diamond (C), palladium on a lattice site, charge 0, spin 1, about C3v symmetry, nucleus: C with 4 C at 1.48 to 1.56 Å, 2.59 Å from the atom with the most spin, mean of 6 alike by r2SCAN on HSE06 geometries => net spin on the atom (in its Voronoi cell) 0.007 electrons